Calculated properties

crystal & space group & system & method & remark & volume per atom [Å3/atom] \\
\hline
Cd$_6$SSe$_5$ & P3m1 & - & PBE & - & 29.3 \\
SiPCl & P1 & +1.6% [001] uniaxial strain & PBE+D3(BJ) & doubtful: it relaxed to a cell whose proportions differ from the given one's by over 8% & 25.7 \\